Simulation summary

Au replacing Si at the 90° Lomer dislocation in silicon in Fd$\bar{3}$m, #227 (Burgers vector 1/2⟨110⟩, line along ⟨110⟩, glide plane (001), core structure: 5/7 ring, one defect per 15.4 Å of line) was studied in r²SCAN (remark: this method missed its lab check; the crystal between the cell's cores is strongly sheared), where its dislocation binding energy for a Fermi level 0.21 eV above the valence band maximum, positive if attractive equals 1.08 eV and its dislocation binding energy for a Fermi level 0.54 eV above the valence band maximum, positive if attractive equals 1.28 eV.